GGA-PBEsol run on Lu2O2Se (space group P-3m1) (remark: without LO-TO splitting) finished: top optical phonon = 487 cm⁻¹
SevenNet-0 (machine-learned potential) run on rhombohedral TiScAl2O6 (space group R3, No. 146) (remark: without LO-TO splitting) finished: top optical phonon = 652 cm⁻¹
GGA-PBEsol run on monoclinic CdSbS2Br (space group C2/m, No. 12), +1.5% [100] uniaxial strain (remark: without LO-TO splitting) finished: top optical phonon = 310 cm⁻¹
PET-OMAD-S (machine-learned potential) run on trigonal ordered In0.5Al0.5Sb (space group P3m1, No. 156), fixed GaAlSb2 cell (remark: without LO-TO splitting) finished: top optical phonon = 334 cm⁻¹